Computed values

Crystal & Space group & Case & Theory & Remark & Density of states within about 0.4 eV of the Fermi level [states/eV per atom] \\
\hline
CrB-type titanium monoboride & - & - & DFT-PBEsol & - & 0.575 \\
cubic Ti$_{3}$Pt & Pm-3m, cubic & - & HSE12s & - & 0.862 \\
hexagonal NbIr$_{3}$ & P6$_{3}$/mmc, hexagonal & - & mBEEF & - & 0.362 \\
orthorhombic La$_{2}$PdPtGe$_{4}$ & Amm2, orthorhombic & SL with (m, n) = (1, 1) & mBEEF & - & 0.383 \\
cubic Zr$_{6}$Al$_{2}$BC & Fm-3m, cubic & SL with (m, n) = (1, 1) & DFT (LDA) & doubtful: the average over energy may be far from the value at the Fermi level itself, and can even change the other way & 0.505 \\
trigonal Ni$_{2}$Sn$_{2}$Al & P-3m1, trigonal & - & DFT (LDA) & - & 0.481 \\
hexagonal ordered Cu$_{5}$Al$_{0.5}$In$_{0.5}$ & P-62m, hexagonal & SL with (m, n) = (1, 1) & DFT-PBEsol & - & 0.282 \\
orthorhombic Pd$_{2}$AlSn & Pmc2$_{1}$, orthorhombic & SL with (m, n) = (1, 1) & DFT-HSE06 & - & 0.228 \\
monoclinic Ta$_{5}$Ru & C2/m, monoclinic & - & SCAN & - & 0.722 \\
tetragonal La$_{2}$Lu$_{2}$SiGeO & P4/mmm, tetragonal & SL with (m, n) = (2, 2) & DFT-HSE06 & - & 0.603 \\
tetragonal ordered Mo$_{0.5}$W$_{0.5}$Ni$_{3}$ & P4/mmm, tetragonal & SL with (m, n) = (1, 1) & LDA (VWN) & - & 1.518 \\
monoclinic Mg$_{2}$YLuAu$_{4}$Zn$_{4}$ & P2/m, monoclinic & SL with (m, n) = (1, 1) & DFT-PBEsol & - & 0.433 \\
tetragonal Al$_{6}$BiSbTe$_{4}$ & P4/nmm, tetragonal & SL with (m, n) = (2, 2) & BLYP & - & 0.356 \\
tetragonal CaMgLa$_{2}$Ga$_{8}$ & P-4m2, tetragonal & SL with (m, n) = (2, 2) & rev-vdW-DF2 & - & 0.537 \\
rhombohedral Ba$_{3}$PtPd$_{8}$ & R-3m, rhombohedral & - & r²SCAN+SOC & - & 0.618 \\
hexagonal Mg$_{2}$Pt$_{2}$AlGa & P-6m2, hexagonal & SL with (m, n) = (1, 1) & BEEF-vdW & - & 0.312 \\